Crystal & Symmetry & System & Functional & Substitutional energy [eV] \\
\hline
CoFeTi₂Sb₂ & P4̄m2 & niobium dopant on a titanium site, 1/8 substitution & GGA-PBEsol & 0.02 \\